Computed values

When UNi$_4$Pt (R3m) is calculated with DFT-PBEsol, the theoretical density is 13.73 g/cm3, the nearest-neighbor distance averaged over all atoms is 2.534 Å, the lattice parameter along the a axis is 4.794 Å, the cell parameter along the c axis is 12.17 Å, the Pt–neighbour distance averaged over the 6 closest atoms is 2.456 Å and the Ni–neighbour distance averaged over the 6 closest atoms is 2.510 Å. When I$_\text{S}$ in rock-salt PbS (1 out of 16) is calculated with DFT (r2SCAN) (remark: doubtful), the energy of substitution is 1.14 eV. When Fe4CoAl2 (R-3m) is calculated with DFT-PBEsol, the lattice parameter along the a axis is 3.961 Å and the cell parameter along the c axis is 17.30 Å. When BaIrGa2 (P63/mmc) is calculated with DFT-PBEsol, the volume per atom is 23.0 A^3/atom. When ZrSnS$_2$Te$_2$ (P3m1) is calculated with HSE12s, the electronic density of states near the Fermi level (within about 0.4 eV) is 0.240 states/eV per atom. When a neutral Ti vacancy (next to 4 Cu, 2 Mo and 8 Ti) in Ti5MoCu2 (I4/mmm) (32-atom cell, from the pure elements) is calculated with PET-OMat-S (machine-learned potential), the formation enthalpy is 1.83 eV. We ran DFT-PBEsol on Li$_2$SiS$_3$ (Cmc2$_1$) and found that its E$_f$ is -1.08 eV per atom. When Pd$_\text{Cu}$ (site 3 of 3) in Sr$_2$Cu$_4$Ga$_3$Sn (P$\bar{4}$m2) (12.5% Pd substitution) is calculated with DFT (r2SCAN), the lattice parameter along the a axis is 4.343 Å, the cell parameter along the c axis is 10.43 Å, the mean dopant-site bond length (CN = 5) is 2.646 Å and the relative change in volume per atom is 0.598 %. When a nanosheet of Hf$_4$ZrS$_4$Se$_6$ is calculated with TASK, the electron affinity (EA) is 4.70 eV. We ran rVV10 on As$_\text{Te}$ (site 1 of 2) in TiTe$_2$ (P6$_3$mc) (1 out of 16) and found that its energy of substitution is 0.65 eV. We ran rVV10 on a nanosheet of MnAsSe$_4$ (C2/m) (1 layer thick) and found that its net magnetic moment μ is 0.38 Bohr magnetons per atom. We ran DFT-PBEsol on P$_\text{Se}$ in Y$_2$CdSe$_4$ (I4$_1$/amd) (1 out of 16) and found that its energy of substitution is 2.47 eV. When a (101)-oriented film of EuRu$_2$As$_2$ (about 8 Å thick, with phosphorus in place of the outermost arsenic) is calculated with hybrid DFT (HSE06), the calculated bandgap energy is 0.00 eV. We ran hybrid DFT (HSE06) on a BeZnS$_2$(010) slab (Pmc2$_1$) (film 6.3 angstroms in thickness) and found that its surface energy per unit area is 0.51 J/m2. When MgZn$_3$O$_4$ (Pmmm) is calculated with RPA@r2SCAN (remark: doubtful: it includes the strain energy of another functional's geometry), the E$_f$ is -2.00 eV per atom. When an Y$_3$C(010) slab (Immm) (film 9.9 angstroms in thickness) is calculated with DFT (r2SCAN), the nearest-neighbor distance averaged over all atoms is 2.410 Å, the z$_{max}$ − z$_{min}$ of the slab's atomic positions is 7.493 Å and the minimum nearest-neighbour distance is 2.305 Å. When an Au$_5$Sn$_4$(101) slab (I4/m) (film 11.3 angstroms in thickness) is calculated with BEEF-vdW (remark: doubtful: it includes the strain energy of another functional's geometry), the surface energy per unit area is 0.33 J/m2. When Va$_\text{Pd}^{0}$ (next to 10 Pd and 2 Ti) in TiPd$_8$ (I4/mmm) (Pd-rich limit, 27-atom supercell) is calculated with DFT (r2SCAN), the formation enthalpy is 1.44 eV. When a nanosheet of SnHgSe$_2$ (R3m) (2-layer) is calculated with r2SCAN+D3(BJ), the energy of cleavage is 0.38 J/m2. When a TaIrCo(10$\bar{1}$0) slab (P6$_3$/mmc) (film 3.7 angstroms in thickness) is calculated with hybrid DFT (HSE06), the electronic density of states near the Fermi level (within about 0.2 eV) is 0.633 states/eV per atom. We ran PBEsol+DMFT on a (100)-oriented film of Ta$_4$WC$_5$ (slab thickness ca. 14 Å, Miller indices {211} in the underlying cubic lattice, V substitution at the outermost Ta positions) and found that its maximum long-time d-shell magnetic moment in the paramagnetic phase is 0.630 μ_B, its max. instantaneous d moment is 1.879 μ_B and its ratio of the quasiparticle effective mass to the band mass is 1.328. When Ge$_\text{Sb}$ in ScPd$_6$Sb (P4/mmm) (1 out of 4) is calculated with DFT (r2SCAN), the electronic density of states near the Fermi level (within about 0.4 eV) is 0.398 states/eV per atom. When the (100) surface of CoNi3 (Imm2) (4.9 Å film) is calculated with DFT (LDA) (remark: doubtful: it includes the strain energy of another functional's geometry), the surface energy per unit area is 3.49 J/m2. When an YAgS$_2$(001) slab (P$\bar{4}$2$_1$m) (film 12.2 angstroms in thickness) is calculated with HISS, the calculated bandgap energy is 3.14 eV. When Mn$_2$Al$_5$Ga (Cmmm) is calculated with DFT-PBEsol, the volume per atom is 13.7 A^3/atom. When Va$_\text{Lu}^{0}$ in LuRhSn (P31m) (27-atom cell, chemical potentials of the pure elements) is calculated with SevenNet-0 (machine-learned potential), the formation enthalpy is 2.94 eV. When Na substituting for K in KInH (R-3m) (1 in 8) is calculated with DFT (r2SCAN), the energy of substitution is 0.40 eV. When a BaRh$_2$In(10$\bar{1}$0) slab (R$\bar{3}$m) (film 5.3 angstroms in thickness) is calculated with DFT (r2SCAN), the electronic density of states near the Fermi level (within about 0.2 eV) is 0.690 states/eV per atom. When HfTa$_2$Nb$_5$N$_8$ (P1) is calculated with r2SCAN+SOC, the electronic density of states near the Fermi level (within about 0.4 eV) is 0.245 states/eV per atom. We ran DFT (r2SCAN) on W substituting for Nb in Ti2NbAl3 (P-3m1) (1 in 6) and found that its electronic density of states near the Fermi level (within about 0.4 eV) is 0.591 states/eV per atom. When Va$_\text{Nb}^{0}$ in TaNb$_2$Si$_2$ (P4/mbm) (cell size N$_{atoms}$ = 30) is calculated with hybrid DFT (HSE06), the electronic density of states near the Fermi level (within about 0.4 eV) is 0.328 states/eV per atom. When B$_\text{i}^{0}$ in LaYSbO$_2$ (I4mm) (25-atom cell, chemical potentials of the pure elements) is calculated with DFT (r2SCAN), the formation enthalpy is 1.51 eV.